Computed values

ωB97M-V//r²SCAN+rVV10 gives the reaction [CHO2]* + MoO2Cl2 → Cl* + [CHO2]MoO2Cl at a full inhibitor layer of HCOOH (bound by HCOOH + OH* → CHO2* + H2O; 4.1 per nm²), less one molecule per cell, on a-SiO₂ with a surface OH coverage of 4.1 per nm² (1.45 nm² cell) (remark: not checked against measurements; one patch of a glass that a learned potential made; the slab has a lower form) a transition-state energy (relative to the separated reactants) of 0.59 eV, an activation barrier (from the adsorbed state) of 1.65 eV, a reaction energy (from the separated reactants to the adsorbed products) of -0.24 eV and a reaction energy (from the separated reactants to the separated products) of 0.38 eV.

ωB97M-V//r²SCAN+rVV10 gives the reaction N-H* + SiH2I2 → N-SiH2I* + HI on a-Si₃N₄ surface bearing 4.3 NH₂ groups and 4.3 NH groups per nm² (1.16 nm² cell) (remark: r2SCAN+rVV10 missed its lab check on barriers; its edge-sharing tetrahedra may be unusually reactive; one patch of a glass that a learned potential made; the slab has a lower form) a transition-state energy (relative to the separated reactants) of -0.63 eV.

optB88-vdW//r²SCAN+rVV10 predicts that the reaction W-[C2H6Si]* + HfCl4 → W-HfCl3* + [C2H6Si]Cl* at a full inhibitor layer of dichlorodimethylsilane (bound by SiMe2Cl2 → SiC2H6* + 2 Cl*; 2.0 per nm²) on pristine W(110) (1.48 nm² cell) (remark: not checked against measurements; from a constrained structure, not a true saddle) has a transition-state energy (relative to the separated reactants) of 1.32 eV and an activation barrier (from the adsorbed state) of 2.47 eV.

optB88-vdW//r²SCAN+rVV10 gives the reaction Ru(EtCp)(NC4H4) → Ru(EtCp)* + NC4H4* (Ru(EtCp)(NC4H4) = (ethylcyclopentadienyl)(pyrrolyl)ruthenium) at a full inhibitor layer of acetic acid (bound by AcOH → C2H3O2* + ½ H2; 7.6 per nm²) on pristine Ru(0001) (1.57 nm² cell) (remark: not checked against measurements; a structure isn't fully relaxed; a surface atom is drawn up, over an unknown barrier; from a constrained structure, not a true saddle; its electronic state is in doubt; the inhibitors move aside, over an unknown barrier) a transition-state energy (relative to the separated reactants) of 7.13 eV, an activation barrier (from the adsorbed state) of 7.82 eV and a shift of the transition-state energy by the inhibitor (inhibited less uninhibited surface, each at its best site) of 10.28 eV.

optB88-vdW//r²SCAN+rVV10 predicts that the reaction [C6H5S]* + HfCl4 → Cl* + [C6H5S]HfCl3 at a full inhibitor layer of benzenethiol (bound by PhSH + OH* → C6H5S* + H2O; 4.2 per nm²), less one molecule per cell, on amorphous HfO2 with 6.7 OH per nm² (1.19 nm² cell) (remark: not checked against measurements; from a constrained structure, not a true saddle; one patch of a glass that a learned potential made; the products lie above the transition state) has a transition-state energy (relative to the separated reactants) of -0.80 eV.

rev-vdW-DF2//r²SCAN+rVV10 gives the reaction O-H* + MoCl5 → O-MoCl4* + HCl at a full inhibitor layer of ethanol (bound by EtOH + OH* → C2H5O* + H2O; 5.4 per nm²) on a-Al₂O₃ with a surface OH coverage of 7.2 per nm² (1.11 nm² cell) (remark: not checked against measurements; from a constrained structure, not a true saddle; one patch of a glass that a learned potential made; the slab has a lower form) a transition-state energy (relative to the separated reactants) of 1.17 eV, an activation barrier (from the adsorbed state) of 1.97 eV and a shift of the transition-state energy by the inhibitor (inhibited less uninhibited surface, each at its best site) of 2.18 eV.